Zr2SiN [P6_3/mmc] | r2SCANh | density: 6.06 g/cm³ | energy above competing phases: 247 meV/atom
CaSnO3 [R-3], neutral missing tin atom, Sn-rich | DFT-r2SCAN | formation energy: 10.7 eV
(2 1 3) BeGeAs2 surface [I-42d] | r2SCAN+rVV10 (remark: may be polar) | surface energy: 1.2 J/m²
CaGd4O7 [P-1], chlorine interstitial defect | DFT-r2SCAN (remark: with the framework broken) | binding energy of one added Cl atom: -1.44 eV
HfPtZn [Pnma] | DFT-PBEsol | formation energy: -0.8 eV per atom
L21 Co2HfGa | DFT-r2SCAN | shear modulus: 96 GPa | Young's modulus: 241 GPa
(3 3 1) Heusler Co2TiGa surface | DFT-r2SCAN | work function: 4.0 eV
(1 1 -1) HfZr2O surface [C2/c] | DFT (LDA) | work function: 3.7 eV